## monoclinic Ni2Pd3 [C2/c]
r2SCAN results
atomic volume: 13 Å³ per atom

## K2TiN2 [Ibam]
QSGW with the vertex results
QP energy gap at the vertex-corrected QSGW level: 3.59 eV
vertex-corrected QSGW direct band gap: 3.59 eV

## rhombohedral Na3PO3S [R3c]
HSE06 results
calculated E_g: 5.5 eV

## BaSrSiO4 [Pnma]
r2SCAN+U ΔSCF, scaled to measurement results
est. first 4f-to-5d transition energy of Ce(III) in absorption: 3.93 eV

## hexagonal Ge2TaMoN5 [P-6m2]
r2SCAN results
net magnetization: 0.0 Bohr magnetons per atom

## triclinic Ca7Mn8Si17O48 [P1]
r2SCAN+U results
compression modulus: 92 GPa

## monoclinic ordered Sn0.75Ge0.25O2 [P2/m]
r2SCAN results
rigidity modulus: 106 GPa
Young's modulus (Y): 273 GPa

## triclinic Ti3O4 [P-1], (-111) facet, on: cation
r2SCAN+U results
adsorption energy for CO bound to a cationic metal or metalloid centre: -1.13 eV